First-principles data

Formula	Symmetry	Case	Method	²⁷Al quadrupolar coupling constant [MHz]	Spin-up minus spin-down electron count in the atom's Voronoi cell [electrons]
wurtzite AlN	P63mc	Si on Al's site next to a vacancy of Al, charge -1, spin 1/2, about C1 symmetry, nucleus: Al with 4 N at 1.87 to 1.90 Å, 1.87 Å from the atom with the most spin, the lower in isotropic coupling's size of 2 such	DD-PBE0 on HSE06 geometries	3.70	0.002